First-principles data

Task: estimate the r2SCAN+rVV10 result for a carbon interstitial (Cᵢ) in Bi₃SbTe₆ (space group R-3m) (chemically ordered alloy).
Answer: shortest C–Te bond length, q = +4 2.22 Å, shortest C–Te bond length, q = +1 2.08 Å and shortest C–Te bond length, q = -2 2.11 Å